First-principles data

α-quartz SiO2(10-10) with 7.6 vicinal silanols per nm², surface O atom (bonded to H and Si; accepting an H bond from O, donating an H bond to O; level with the surface's top heavy atom; one of 5 alike)
functional: HSE06 ΔSCF on r²SCAN+rVV10 geometries
remark: its lab check passed, but had no case like this
core-level O 1s binding energy (from the vacuum level, calibrated to one measured line): 538.26 eV
core-level O 1s binding-energy shift (relative to the substrate's own line): 0.17 eV

3C-SiC (space group F-43m), K on C's site, charge +3, no free-carrier scattering
functional: r²SCAN + T-matrix and Boltzmann transport
remark: this method missed its lab check on dopants that give free carriers; the defect's scattering is probably a little low; may not be converged in the phonon mesh
lattice thermal conductivity at 300 K (1e17 defects/cm³): 503 W/(m K)
lattice thermal conductivity at 300 K (1e18 defects/cm³): 489 W/(m K)
lattice thermal conductivity at 300 K (1e19 defects/cm³): 403 W/(m K)
lattice thermal conductivity at 300 K (1e20 defects/cm³): 206 W/(m K)

(Li, Nb)-codoped GaN in the rocksalt structure (8.33% and 8.33% of cation sites, respectively), stress-free, one quasi-random Ga40Li4Nb4N48 cell
functional: r²SCAN+rVV10
mean Bader charge of Ga: 1.75 e
mean Bader charge of Nb: 2.47 e
mean Bader charge of Li: 0.89 e
mean Bader charge of N: -1.73 e

MoOI₄* → MoI₄* + O* on Mo(321)
functional: r²SCAN+rVV10//rev-vdW-DF2
remark: the same calculation in rev-vdW-DF2 missed its lab check; only an estimate, as no saddle converged; further bonds break past the saddle
activation barrier from the adsorbed reactant: 0.13 eV
energy of the transition state relative to the gas-phase reactant: -9.18 eV

O-site N in amorphous Ga-Zn mixed oxide ([Ga]:[Zn] = 5:1), at an O site originally bonded to Ga at 1.81 Å, Ga at 1.87 Å, Ga at 1.96 Å
functional: r2SCAN
remark: a learned potential made the glass; not checked against measurements, and a related check on crystals missed; a single hole may be bound too weakly; one site in one model
effective correlation energy U: 0.13 eV

Ta substituting for Al at the (101)[010] symmetric tilt grain boundary in θ-CuAl₂, 1.08 solute atoms per nm²
functional: r²SCAN + Landauer transport
remark: this method missed its lab check on pure metals' clean boundaries; a lower structure of the clean boundary exists; may not be converged
specific resistance added to the clean boundary's: 0.156 fΩ m²
specific resistance: 0.824 fΩ m²
mean electron reflection probability: 44.6 %
Landauer conductance per area: 0.5412 ×10¹⁵ S/m²

Pca2_1 ZrO₂ (001) slab in vacuum (6 cation layers), polar axis c, with 1 H2O taken up on each face and 1 × (H⁺ taken off on the positive face and H⁺ added on the negative face) per 27 Å² cell
functional: HSE06 on r²SCAN+rVV10 geometries
remark: not checked against measurements; sensitive to the arrangement of H; the k-mesh can miss a band edge
electron affinity (from the bulk band edge, polarization's positive face): 2.02 eV
electron affinity (from the bulk band edge, polarization's negative face): 1.01 eV

fluorinated anatase TiO2(001), with 4.7 terminal F per nm², surface O atom (bonded to 3 Ti; 1.9 Å below the surface's top heavy atom; one of 9 alike)
functional: r²SCAN+rVV10
remark: the real surface's full reconstruction is left out
shortest bond length O-Ti: 1.95 Å
longest bond length O-Ti: 1.97 Å

Rh dissolved interstitially in a-SiCN:H with 39% H, charge 0, mean over cells' lowest sites
functional: r2SCAN
remark: the glass is a bond-switching model
Bader charge of Rh: -0.35 e
net spin moment: 1 μB

As in place of one N atom 2.4 Å below the N-terminated ε-TaN(10-11) surface
functional: RPBE on rescaled rev-vdW-DF2 geometries
remark: the same calculation in rev-vdW-DF2 missed its lab check on pure metals
substitution energy (As taken from gaseous AsH3 minus 3/2 H2, N returned to gaseous NH3 minus 3/2 H2): 4.23 eV
segregation energy (from the like site 4.8 Å deep, negative if this site is favored): -0.15 eV

F_O defect in a-In-Ga-Zn-O with a cation ratio of In:Ga:Zn = 1:2:1, at an O site originally bonded to Ga at 1.86 Å, In at 2.06 Å, In at 2.16 Å, Fermi level at the conduction band minimum, against ½F2 and ½O2
functional: DD-PBE0
remark: a learned potential made the glass; not checked against measurements; one site in one model; may include the glass's own relaxation; the ion has left its site, so it's more like an interstitial near a neutral vacancy
formation energy (charge -1): -0.45 eV

tetragonal Ni₂Si₂Y (space group I4/mmm)
functional: PBEsol
remark: not checked against measurements
electron-phonon coupling constant λ: 0.420
transport electron-phonon coupling constant λ_tr (along a): 0.474
transport electron-phonon coupling constant λ_tr (along c): 0.471
logarithmic average phonon energy ω_log: 21.1 meV

gaseous ZrCl(NH2)2⁻, singlet, anion of: diamidochlorozirconium
functional: ωB97X-D3(BJ)
Zr-Cl distance: 2.434 Å
Zr-N distance (center to ligand): 2.067 Å
smallest Cl-Zr-N angle: 121 degrees
largest Cl-Zr-N angle: 126 degrees
N-Zr-N angle: 113 degrees

amorphous InGaZnO₄, O atom (bonded to 2 Ga and 1 Zn; 3.50 Å from the defect) at an O vacancy holding one H (charge -1; as H on metal; the missing O was bonded to 1 In and 3 Zn; nearest metals Zn at 1.7 Å, Zn at 1.9 Å, Zn at 2.6 Å, In at 3.1 Å and Ga at 3.3 Å)
functional: r2SCAN
remark: not checked against measurements; a learned potential made the glass; metals trap two of the electrons, and in HSE06 such forms are almost never as stable as charge +1; without the cell's charged background, about 0.2 eV higher per unit of positive charge; with the core hole its sign may differ
initial-state O 1s binding-energy shift (relative to its element's mean in the defect-free film): 0.15 eV
initial-state O 1s binding-energy shift (relative to the same atom without the defect): 0.11 eV

F atom loss from gaseous CoF₂Cl to form CoFCl
functional: PBE0-D3(BJ)//ωB97X-D3(BJ)
remark: not checked against measurements
bond dissociation energy at 0 K: 3.00 eV

Ti5Si3 (space group P63/mcm), off-center Cl on Ti's site, the 4d Ti site
functional: r2SCAN
remark: not checked against measurements
formation energy relative to that of Cl's most stable site (extreme Ti-rich limit, where a native defect costs no energy): 6.10 eV
formation energy relative to that of Cl's most stable site (extreme Si-rich limit, where a native defect costs no energy): 4.53 eV
formation energy relative to that of Cl's most stable site (chemical potentials midway between their two extremes): 5.32 eV